Calculated properties

TcMo2 (space group P42/mmc) was studied in r2SCAN+rVV10, where its net magnetic moment μ equals 0.00 μB/atom.